Calculated properties

[PET-MAD-S 1.6 (machine-learned potential)] Mg2Y6C (space group C2/m) (remark: doubtful): enthalpy of formation = -0.19 eV per atom
[DFT (r2SCAN)] AcBi2KLi2(11-20) surface (space group P-3m1), 4.9 Å film: VBM depth below vacuum = 3.43 eV